First-principles data

BaSrUNiO6 (F-43m) | PET-OMat-S (machine-learned potential) | volume: 15 Å³/atom
Zn6S3Se2Te (P3m1), neutral missing sulfur atom (VS) (site 3 of 3), 36-atom supercell, elemental reference states | MACE-MPA-0 (machine-learned potential) | formation energy: 3.6 eV
IrIn (0 1 0) (C2/m), t_film = 6.7 Å | DFT-HSE06 | work function: 4.7 eV
BaIn2Te4 (P4/nbm) | DFT-PBEsol | volume: 36 Å³/atom
HfAg3 (P4/nmm) | SG4 | density of states within about 0.2 eV of the Fermi level: 0.364 states/eV per atom
NbTe2Se (Pm) | HSE06+D3(BJ) (remark: doubtful: it includes the strain energy of another functional's geometry) | formation energy: -0.5 eV/atom
Ba2OHI, (100) slab, thickness ≈ 12 Å, indices referred to the ordered cell | sX-LDA | electron affinity: 1.5 eV
Fe3Co (Cmmm) | DFT-r2SCAN | lattice constant a: 5.704 Å | lattice constant b: 11.35 Å | lattice constant c: 2.834 Å
Pd4Au5 (1 1 0) (I4/mmm), t_film = 12.0 Å | HISS | work function: 5.3 eV
NbMnRuIr (F-43m), neutral iridium-on-ruthenium antisite (IrRu), 32-site supercell | DFT-HSE06 | density of states within about 0.4 eV of the Fermi level: 0.199 states/eV per atom | spin polarisation near the Fermi level: 30.22 % | net spin moment of the cell: 40.08 μB | largest spin moment on one atom: 4.282 μB
ZnPSeS2 (C2/m), two-dimensional crystal, number of layers: 1 | r2SCAN+D3(BJ) | cleavage energy: 0.3 J/m2
TiSiC2 (1 0 0) (P-4m2), t_film = 14.3 Å | DFT-PBEsol | electron affinity: 3.8 eV
Ba3Zn2Ge2 (Immm) | DFT (LDA) | density of states within about 0.4 eV of the Fermi level: 0.603 states/eV per atom
CaSn4Se5 (Immm), neutral missing selenium atom (VSe) (site 1 of 3), 30-atom supercell, elemental reference states | rev-vdW-DF2 (remark: doubtful: it includes the strain energy of another functional's geometry) | formation energy: 2.8 eV
Ga4Al6P5Sb5 (Cm), arsenic replacing phosphorus (AsP) (site 4 of 5), 20% As substitution | DFT-r2SCAN | calculated widest gap near the Fermi level: 0.270 eV | calculated gap between filled and empty levels: 0.270 eV
Sc8SnSb5 (I-4), lead replacing antimony (PbSb) (site 1 of 2), site fraction 1/10 | DFT-HSE06 | substitution energy: 1.0 eV
Ba4AgAuO6 (Cmcm), chlorine replacing oxygen (ClO) (site 3 of 3), site fraction 1/12 | DFT-r2SCAN | net spin moment of the cell: 1 μB | largest spin moment on one atom: 0.203 μB
Sr3Au2Rh2Ge4 (C2/m), silver replacing rhodium (AgRh), site fraction 1/6 | DFT-PBEsol | density of states within about 0.4 eV of the Fermi level: 0.497 states/eV per atom
TaW3S7Se (Pm), neutral missing tungsten atom (VW) (next to 4 S and 2 Se), 24-site supercell | r2SCAN+SOC | density of states within about 0.4 eV of the Fermi level: 0.359 states/eV per atom
MgZn5SeTe5 (P3m1) | PBE0-1/3 | calculated widest gap near the Fermi level: 3.576 eV | calculated gap between filled and empty levels: 3.576 eV
Al2AsSb (R-3m), (010) surface, 5.7 Å film | DFT-HSE06 | calculated band gap: 0.0 eV
LuZnSn2, (100) slab, thickness ≈ 8 Å | DFT-HSE06 (remark: doubtful) | density of states within about 0.2 eV of the Fermi level: 0.458 states/eV per atom
chalcopyrite silver indium telluride, beryllium replacing indium (BeIn), site fraction 1/8 | DFT-HSE06 (remark: doubtful) | substitution energy: 1.1 eV
MgY2Rh (P4/mmm), neutral missing rhodium atom (VRh), 32-site supercell | DFT-r2SCAN | density of states within about 0.4 eV of the Fermi level: 0.702 states/eV per atom